Calculated properties

We ran PET-OMat-S (machine-learned potential) on GeSi3C3Sn in No. 6 and found that its bulk modulus is 132 GPa. We ran SevenNet-l3i5 (machine-learned potential) on W6AlSi in Pm-3 and found that its bulk modulus is 245 GPa. We ran DFT-LDA on the Pt-Pb compound PtPb2 in No. 140 and found that its bulk modulus is 96 GPa. We ran GGA-PBEsol on lutetium gallium nitride (Lu3GaN4) in No. 221 and found that its bulk modulus is 190 GPa.